DFT results

| Formula | Case | Functional | Remark | Result |
|---|---|---|---|---|
| HF/hydroxylated m-HfO₂(001), θ(HF) = 7.6 nm⁻², bridging OH before adsorption 7.6 nm⁻² | removal of one surface atom as H2O(g), cell area 1.05 nm² | HSE06//r2SCAN+rVV10 | not checked against measurements; a rebuilt layer, which a real surface needn't reach; an upper bound | ΔE_removal at the most favorable site found, with any ligands drawn from the surface 0.62 eV |
| polar orthorhombic (Pca21) ZrO2 with Co on 6.25% of the cation sites and compensating vacancies on 3.12% of the O sites | stress-free, one quasi-random Zr30Co2O62 cell | HSE06 on r2SCAN+rVV10 geometries | not checked against measurements | theoretical energy band gap (counting any defect levels) 4.2 eV |